Simulation summary

Cu3Au2Ga [Cmmm] was studied in DFT (r2SCAN), where its avg. Im ε_inter for λ from 800 to 2500 nm equals 27.

Within DFT (r2SCAN), Y3RhPd2Sn3 [P-62m] is found to have an avg. Im ε_inter for λ from 800 to 2500 nm of 14.